{"compound": "Ba1 Ca1 Cl6 In2", "space_group": "R3, #146", "method": "PET-OMAD-S (machine-learned potential)", "volume per atom [Å^3/atom]": 32.7}
{"compound": "Mo3 S8 Zr1", "space_group": "Imm2, #44", "system": "+1% isotropic strain within the (010) plane", "method": "r2SCAN+D3(BJ)", "remark": "doubtful: the average over energy may be far from the value at the Fermi level itself, and can even change the other way", "near-Fermi-level density of states (DOS, window half-width ≈ 0.4 eV) [states/eV per atom]": 0.273}
{"compound": "In2 Ni2 Pd1", "space_group": "P3m1, #156", "method": "PET-OMat-S (machine-learned potential)", "volume per atom [Å^3/atom]": 16.9}
{"compound": "Cl6 Mo1", "space_group": "P-31m, #162", "system": "at 1 GPa", "method": "r2SCAN+D3(BJ)", "effective mass of electrons [m_0]": 0.91}
{"compound": "Cu2 Pd6 Zn1", "space_group": "Fmmm, #69", "method": "DFT-PBEsol", "near-Fermi-level density of states (DOS, window half-width ≈ 0.2 eV) [states/eV per atom]": 0.813, "Voigt–Reuss–Hill shear modulus [GPa]": 59.69, "E_Hill [GPa]": 161.9, "Poisson's ratio (Hill)": 0.356, "longitudinal sound speed in the polycrystalline material [km s⁻¹]": 4.883, "isotropic aggregate VS [km s⁻¹]": 2.306}
{"compound": "Ge1 O4 Pb2", "space_group": "I4/mmm, #139", "system": "at 16 GPa", "method": "r2SCANh", "calculated Eg [eV]": 2.48}
{"compound": "Fe2 Ge1 Ti1", "space_group": "Fm-3m, #225", "system": "lattice parameters set to HfFe2Ge values", "method": "mBJ", "remark": "doubtful", "maximum site-projected spin moment [μ_B]": 1.767}
{"compound": "In2 Se1 Te1", "space_group": "P-6m2, #187", "method": "PBEsol+D3(BJ)", "remark": "doubtful: it includes the strain energy of another functional's geometry", "E_f [eV atom⁻¹]": -0.28}